[r²SCAN with HSE06 band edges] ferroelectric LiTaO3 (R3c, #161), point defect Ti_Li, Δμ_i = 0 for all elements, relative to the elemental phases (remark: not checked against measurements): formation energy with Fermi level in mid gap = -3.71 eV, most stable charge with Fermi level in mid gap = 3 e